Simulation summary

ZnGaInO4 [P2/m], nearest-neighbor Mg_{Zn}–O_{i} pair, Ga and Zn ordered in rows, charge +1, spin 1/2, about Cs symmetry, nucleus: In with 6 O at 2.08 to 2.24 Å, 2.23 Å from the atom with the most spin, mean of 2 alike by DD-PBE0 on HSE06 geometries (remark: the isotropic part lacks core polarization) => isotropic part of the ¹¹⁵In hyperfine interaction -25.1 MHz, ¹¹⁵In anisotropic HF coupling A_aniso (A∥ = A_iso + 2A_aniso) -0.74 MHz